Simulation summary

| crystal | space group | system | functional | remark | average electron effective mass [m₀] |
|---|---|---|---|---|---|
| ZnCdMgS3 | P63mc, #186 | - | HSE | - | 0.21 |
| C11H13ClN2O | P-1, #2 | under uniaxial strain of +1% in the [100] direction | rVV10 | doubtful | 5.09 |
| Hf2CaBaO6 | P4/mmm, #123 | - | r²SCAN | - | 0.49 |
| alpha-Bi2SeO5 | Aem2 | - | r2SCAN+D3(BJ) | doubtful | 0.75 |